{"formula": "LaTaN₃", "sg": "P2₁/c", "xc": "r²SCAN", "E above hull [meV per atom]": 59, "cohesive energy per atom [eV/atom]": 6.62, "D_calc [g/cm3]": 8.79, "energy of formation including the spin-orbit interaction [eV/atom]": -1.371}
{"formula": "Ba₄TiRu₃O₁₂", "sg": "R3̄m", "xc": "r2SCAN shifted to the HSE06 gap", "theoretical blueshift of the absorption onset from the bandgap [eV]": 0.15, "direct absorption onset at α = 10 μm⁻¹ [eV]": 1.58, "direct contribution to the absorption coefficient at 589 nm [per μm]": 7.8, "ideal solar cell efficiency η (thickness L = 0.5 μm, direct absorption) [%]": 28.2}
{"formula": "Ni₆GaGe", "sg": "P4/mmm", "xc": "r²SCAN", "spectral width of the indefinite-permittivity range [eV]": 0.00, "mean imaginary dielectric constant ε₂ due to interband transitions at wavelengths of 800 to 2500 nm": 66}
{"formula": "CeIn₂PuSe₄", "sg": "P2/m", "xc": "r2SCAN+rVV10", "theoretical E_g (direct) [eV]": 0.37}
{"formula": "Ba₂Lu(BO₃)₂Cl", "sg": "P2₁/m", "xc": "r²SCAN", "effective mass m_n* for electrons 3° away from the c axis [m₀]": 0.78, "electron effective mass m* along a direction tilted 3° from the reciprocal axis a* [m₀]": 1.1, "electron effective mass along [010] [m₀]": 1.4}
{"formula": "Cs₂Au₂Tl", "sg": "C2/c", "xc": "r²SCAN", "reflectance (λ = 450 nm) [%]": 41, "reflectance (λ = 550 nm) [%]": 45, "reflectance (λ = 633 nm) [%]": 40, "reflectance (λ = 650 nm) [%]": 39}
{"formula": "KLi3Pa4S12", "sg": "Im-3", "xc": "r²SCAN", "average Bader volume of K [Å³]": 20.6, "average Bader volume of Li [Å³]": 4.4, "average Bader volume of Pa [Å³]": 18.8, "average Bader volume of S [Å³]": 31.5}
{"formula": "Ti₂Mn₃Fe", "sg": "P6₃/mmc", "xc": "r²SCAN", "average volume per atom [Å3/atom]": 13.2}
{"formula": "C₂H₁₀ClN₂O₂P", "sg": "P2₁", "xc": "HSE", "theoretical E_g (direct) [eV]": 6.91, "theoretical E_g^SOC [eV]": 6.90}
{"formula": "Na₇Al₂Sb₅", "sg": "P2₁/m", "xc": "r2SCAN+rVV10", "band-gap shift per unit pressure [meV/GPa]": -25.7, "theoretical change in band gap per unit volumetric strain [eV]": 0.76, "theoretical dE_g^dir/d ln V [eV]": 0.53, "bulk modulus B [GPa]": 29.7}
{"formula": "C14H13IN2O5", "sg": "Cc", "xc": "r2SCAN+rVV10", "electron effective mass along the c axis [m₀]": 7.5}
{"formula": "Mn3FeNi12", "sg": "P4/mmm", "xc": "r²SCAN", "avg. Bader charge (Mn) [e]": 0.68, "avg. Bader charge (Fe) [e]": 0.52, "avg. Bader charge (Ni) [e]": -0.21}